{"compound": "LaVC2", "space_group": "Pnma", "method": "r²SCAN", "density [g/cm³]": 6.34, "energy above competing phases [meV/atom]": 152, "cohesive energy [eV/atom]": 6.27, "states at Fermi level [per eV per atom]": 0.08}
{"compound": "CsBa4O4", "space_group": "I4/m", "method": "a learned potential, on a structure that the potential relaxed and DFT didn't", "volume by a learned potential, on a structure that it relaxed and DFT didn't [Å³ per atom]": 24.92, "formation energy by a learned potential, on a structure that it relaxed and DFT didn't [eV per atom]": -2.415, "energy above rivals by a learned potential, on a structure that it relaxed and DFT didn't [meV per atom]": 138}
{"compound": "Ta24InSe7", "space_group": "P4mm", "method": "r2SCAN+rVV10", "bulk modulus [GPa]": 112}
{"compound": "LiGdHg22Cd8S32", "space_group": "P1", "method": "r2SCAN+rVV10", "volume [Å³/atom]": 25.4}